Calculated properties

Formula	Symmetry	System	Method	V/N [Å³/atom]
RbMnTe2	I-4m2	-	PBEsol	33.0
TaRhCoPt	No. 47	uniaxially strained by +0.5% along [001]	PBEsol	13.8
ReNi2Pd2Cu3	No. 99	-	PET-OMat-S (machine-learned potential)	12.8
Al3AuO6	No. 2	under an applied pressure of 4 GPa	PBEsol	9.9